| Compound | Case | Functional | Remark | Result |
|---|---|---|---|---|
| nitrogen incorporated in place of oxygen in an amorphous In-Zn-O network (In-to-Zn ratio of 2 to 1) | O site, originally CN = 4 with r(O–Zn) = 1.96, 2.04 Å and r(O–In) = 2.13, 2.20 Å, EC − EF = 0, w.r.t. ½N2 and ½O2 | DFT-HSE06 | a learned potential made the glass; not checked against measurements, and a related check on crystals missed; one site in one model | defect formation energy, q = +1 5.51 eV; defect formation energy, q = -1 4.29 eV |
| MoO(NH2)(OH)* on the Mo/N-terminated β-Mo2N(001) surface | - | r²SCAN+rVV10//rev-vdW-DF2 | the same calculation in rev-vdW-DF2 missed its lab check | formation energy referenced to solid Mo and gas-phase NH3, H2O and H2 -3.15 eV |
| RuH adsorbed on Ru(0001) | - | r²SCAN+rVV10//rev-vdW-DF2 | the same calculation in rev-vdW-DF2 missed its lab check | formation energy with respect to solid Ru and gas-phase H2 0.88 eV |
| PF2 adsorption on Ni-terminated δ-Ni2Si(100), axes ordered b < a < c | - | optB88-vdW//rev-vdW-DF2 | the same calculation in rev-vdW-DF2 missed its lab check | reaction energy to form it from the gases HF, PH3 and H2 -2.31 eV |
| IrCl on the (111) surface of iridium precovered with 9.7 oxygen atoms per nm² | supercell area of 1.03 nm² | r²SCAN+rVV10//rev-vdW-DF2 | the same calculation in rev-vdW-DF2 missed its lab check on clean surfaces; the layer rearranges into a higher form than its reference, and a lower one may exist; the search may have missed a lower arrangement of the layer | formation energy E_f with respect to solid iridium and gaseous HCl and H2 0.44 eV; ΔΔE_ads vs. clean surface (positive = weaker binding) 0.49 eV |
| OH on the (110) surface of molybdenum precovered with 7.1 fluorine atoms per nm² | supercell area of 1.12 nm² | optB88-vdW//rev-vdW-DF2 | the same calculation in rev-vdW-DF2 missed its lab check on clean surfaces | E_f (vs. H2O(g), H2(g)) -1.24 eV; ΔΔE_ads vs. clean surface (positive = weaker binding) 0.23 eV |
| interstitial F in amorphous Ga-Zn oxide (Ga:Zn = 1:5) | at a site where it rests at charge -1 as a fluoride ion, with F bonded to Ga at 1.99 Å, Zn at 2.13 Å, Zn at 2.19 Å, Fermi level at the conduction band minimum, against ½F2 | HSE06 (relaxed in HSE06) | a learned potential made the glass; not checked against measurements; one site in one model | defect formation energy, q = -1 -3.20 eV |
| fluorine incorporated in place of oxygen in an amorphous Ga-Zn-O network (Ga-to-Zn ratio of 2 to 1) | at an O site originally bonded to Zn at 1.93 Å, Ga at 1.93 Å, Ga at 1.95 Å, Zn at 2.08 Å, Fermi level at the conduction band minimum, against ½F2 and ½O2 | HSE06 (relaxed in HSE06) | a learned potential made the glass; not checked against measurements; one site in one model; may include the glass's own relaxation | defect formation energy, q = +1 -0.07 eV; defect formation energy, q = -1 0.19 eV |
| O vacancy in the vicinity of the a-SiO2/a-Hf0.5Zr0.5O2 interface | z = 0.3 Å into a-Hf0.5Zr0.5O2 (z = 0 at interface 1), bonding neighbors: 1 Si, 1 Zr, EF = 0 at the a-Hf0.5Zr0.5O2 VBM, O2 molecules as chemical potential reference | DFT-r2SCAN | one site in one model; not checked against measurements | formation energy (q = +1) 3.88 eV; formation energy (q = 0) 5.64 eV |
| Ti(cyclo[CCHCHCHCH])(N(CH3)2)3 adsorbed on N/Ti-terminated TiN(100) | - | rev-vdW-DF2 | this method missed its lab check | formation energy referenced to solid Ti and gas-phase CH4, NH3 and H2 7.51 eV |
| Co(CH2CHCH)_ad on the mixed Co–Si termination of CoSi(100) already covered by Si adatoms at an areal density of 15.4 nm⁻² | supercell area of 1.17 nm² | optB88-vdW//rev-vdW-DF2 | the same calculation in rev-vdW-DF2 missed its lab check on clean surfaces; the surface itself rearranges | formation energy E_f with respect to solid cobalt and gaseous CH4 and H2 2.12 eV; ΔΔE_ads vs. clean surface (positive = weaker binding) -0.96 eV |
| O at an interstitial site in a-In2O3 | at a site where it rests at charge 0 as a peroxide ion, with O bonded to In at 2.24 Å, In at 2.37 Å, In at 2.47 Å, and O bonded to In at 2.28 Å, In at 2.29 Å, In at 2.31 Å, Fermi level at the conduction band minimum, against ½O2 | DFT-r2SCAN | a learned potential made the glass; not checked against measurements, and a related check on crystals missed; one site in one model | defect formation energy, q = 0 0.43 eV; defect formation energy, q = -2 -0.19 eV |